DFT results

MACE-MPA-0 (machine-learned potential) gives monoclinic Ge2N4Sn [P21/m, monoclinic] (-0.5% biaxial strain parallel to (100)) a ΔE vs. the undeformed cell of 0.552 meV/atom and a mean in-plane stress σ∥ (positive = tensile) of -1.259 GPa. r²SCAN predicts that rhombohedral Cd2Pb2SnTe5 [R3m, rhombohedral] (-1.5% biaxial strain parallel to (0001)) has a ΔE vs. the undeformed cell of 3.394 meV/atom and a mean in-plane stress σ∥ (positive = tensile) of -1.103 GPa. PET-OMat-S (machine-learned potential) predicts that Si8C5Ge3 [Cm] (-1.2% uniaxial strain along [001]) has a ΔE vs. the undeformed cell of 1.318 meV/atom and a uniaxial normal stress (compression negative) of -2.556 GPa. PET-OMAD-S (machine-learned potential) gives monoclinic hafnia [C2/m, monoclinic] (-0.8% biaxial strain parallel to (100)) a ΔE vs. the undeformed cell of 1.522 meV/atom and a mean in-plane stress σ∥ (positive = tensile) of -2.157 GPa. MACE-MPA-0+D3(BJ) (machine-learned potential) predicts that rhombohedral Al3N7Sc4 [R-3m, rhombohedral] (+2% biaxial strain parallel to (0001)) has a ΔE vs. the undeformed cell of 13.12 meV/atom and a mean in-plane stress σ∥ (positive = tensile) of 10.20 GPa. GGA-PBEsol gives a 2D form of tungsten disulphide (in-plane strain: +1%, biaxial) a ΔE vs. the undeformed cell of 3.052 meV/atom and a mean normal membrane stress (tension positive) of 1.723 N/m. MEAM (force field) gives orthorhombic Ni5Pt [Cmmm, orthorhombic] (uniaxial strain ε = +2% along [001]) a ΔE vs. the undeformed cell of 1.778 meV/atom and a uniaxial normal stress (compression negative) of 2.472 GPa. GFN1-xTB (tight binding) gives hexagonal MoSe4W [P-6m2, hexagonal] (-2% biaxial strain parallel to (0001)) (remark: doubtful: it relaxed to a cell whose proportions differ from the given one's by over 8%) a ΔE vs. the undeformed cell of 8.807 meV/atom and a mean in-plane stress σ∥ (positive = tensile) of -3.766 GPa. PET-OMat-S (machine-learned potential) gives tetragonal niobium phosphide [I41md, tetragonal] (+0.75% biaxial strain parallel to (001)) a ΔE vs. the undeformed cell of 1.978 meV/atom and a mean in-plane stress σ∥ (positive = tensile) of 2.595 GPa. rev-vdW-DF2 predicts that monoclinic GeMgTe3 [Pm, monoclinic] (-2.4% biaxial strain parallel to (001)) has a ΔE vs. the undeformed cell of 6.096 meV/atom and a mean in-plane stress σ∥ (positive = tensile) of -1.396 GPa. MACE-MPA-0 (machine-learned potential) gives monoclinic BiGeSbTe4 [C2/m, monoclinic] (-2.4% biaxial strain in (001), no Poisson relaxation) a ΔE vs. the undeformed cell of 10.88 meV/atom and a mean in-plane stress σ∥ (positive = tensile) of -2.474 GPa. LDA predicts that trigonal AsIn2P [P3m1, trigonal] (+3% biaxial strain in (0001), no Poisson relaxation) has a ΔE vs. the undeformed cell of 20.89 meV/atom and a mean in-plane stress σ∥ (positive = tensile) of 4.030 GPa. MACE-MPA-0 (machine-learned potential) predicts that alpha-FeHO2 (uniaxial strain ε = +0.5% along [100]) has a ΔE vs. the undeformed cell of 0.126 meV/atom and a uniaxial normal stress (compression negative) of 0.883 GPa. PET-OMat-S (machine-learned potential) predicts that quartz (silicon dioxide) [P3121, trigonal] (+1.5% biaxial strain parallel to (0001)) has a ΔE vs. the undeformed cell of 1.644 meV/atom and a mean in-plane stress σ∥ (positive = tensile) of 1.292 GPa. r²SCAN gives trigonal CN5V5Zr [P3m1, trigonal] (+2% biaxial strain parallel to (0001)) (remark: doubtful) a ΔE vs. the undeformed cell of 14.62 meV/atom. SevenNet-0 (machine-learned potential) predicts that trigonal Fe6Ge2Si3Sn [P3m1, trigonal] (uniaxial strain ε = +1.2% along [0001]) has a ΔE vs. the undeformed cell of 0.868 meV/atom and a uniaxial normal stress (compression negative) of 1.688 GPa.